Simulation summary

At the r2SCAN ΔSCF on r2SCAN+rVV10 geometries level, a surface Pt atom (bonded to 9 Pt, and to Mo of the adsorbate; level with the adsorbate-free surface's top heavy atom) beside the adsorbed product of the step MoO2Cl2 → MoO2Cl* + Cl* on bare Pt(111) (coverage 0.94 per nm²) (remark: its lab check passed, but had no case like this; the program warned about the relaxation's electronic state; the product may have lower forms) shows a Pt 4f7/2 BE (vs. E_F, one-point calibration to experiment) of 70.72 eV, a Pt 4f7/2 binding energy shift relative to the substrate peak of -0.34 eV, an initial-state Pt 4f7/2 chemical shift referenced to the substrate signal of -0.50 eV and a screening component of the substrate-referenced platinum 4f7/2 binding-energy shift of 0.16 eV.